Simulation summary

Calculations on the Σ11 (113) symmetric tilt grain boundary about the [1-10] axis in fluorite CoSi2, with Zn substituting for Si (1.07 solute atoms per nm²) with RPBE (remark: not checked against measurements) yield a most-stable-site segregation energy, bulk CoSi2 same-site reference, negative when bound of -0.94 eV.